Simulation summary

Crystal & Space group & Functional & CIELAB lightness L* & a* (CIELAB colour) & CIELAB b* (+ yellow, − blue) & CIELAB chroma C* \\
\hline
AuPd2Sr2 & Immm & r²SCAN & 73 & 3 & 5 & 6 \\
CuMnS2 & Pmma & r²SCAN & 59 & 0.00 & -2 & 2 \\
Zr4CaSe8 & R-3m & r2SCAN+rVV10 & 67 & -11 & 14 & 18 \\
Al5Au4Ca2 & Fmmm & r²SCAN & 82 & 0.00 & 3 & 3 \\